Calculated properties

At the r2SCAN+rVV10 level, Sc$_{18}$Sn$_{4}$N$_{17}$ (space group P-3m1) shows a net magnetic moment of 0.00 μB per atom.